Calculated properties

At the r²SCAN level, YNi₂In₃ in Cmcm shows a nearest-neighbour Ni–In distance of 2.61 angstrom and a nearest-neighbour Y–Ni distance of 2.99 angstrom. According to r²SCAN, Fe₄Pt₅Al in P4/mmm has a L* value of 81, an a* of -2, a CIE b* of 3 and a C* value in CIELAB color space of 4. At the r2SCAN+rVV10 level, Y6Bi2TeSe3 in C2/m shows a L* value of 60, an a* of 4, a CIE b* of -4 and a C* value in CIELAB color space of 6. At the r²SCAN level, Co₃Ir₂ in R3̄m shows a L* value of 85, an a* of 2, a CIE b* of 3 and a C* value in CIELAB color space of 4. According to r²SCAN, CaNbO3 in P-1 has an elastic constant C44 of 63.4 GPa, an elastic constant C55 of 61.8 GPa, an elastic constant C66 of 57.9 GPa, an elastic constant C14 of 9.5 GPa, an elastic constant C15 of -27.1 GPa and an elastic constant C16 of -6.6 GPa. According to r²SCAN, LaTiRh in P4/nmm has a rhodium 4d occupation number per atom of 8.3 and a Rh 4d-band center vs. EF (occupied states) of -3.01 eV. According to r²SCAN, Mg2Ag2Au3 in C2/m has an average Bader volume of Mg of 6.0 Å3, an average Bader volume of Ag of 21.4 Å3 and an average Bader volume of Au of 22.5 Å3. At the r²SCAN level, Ti₃Ni₁₂Sn in P4/mmm shows a PDOS(EF) of titanium 3d orbitals per eV per atom of Ti of 0.080, a PDOS(EF) of nickel 3d orbitals per eV per atom of Ni of 0.082, a PDOS(EF) of tin 5s orbitals per eV per atom of Sn of 0.014 and a PDOS(EF) of tin 5p orbitals per eV per atom of Sn of 0.22.